{"formula": "GaN", "case": "substitutional Pt impurity at the Ga site, charge 0, spin 3/2, about C3v symmetry, nucleus: Ga with 4 N at 1.95 to 1.96 Å, 5.17 Å from the atom with the most spin", "xc": "DD-PBE0 on HSE06 geometries", "remark": "the isotropic part lacks core polarization", "A_iso(⁶⁹Ga) [MHz]": -1.90, "dipolar hyperfine coupling T(⁶⁹Ga) (A∥ = A_iso + 2T) [MHz]": 0.15}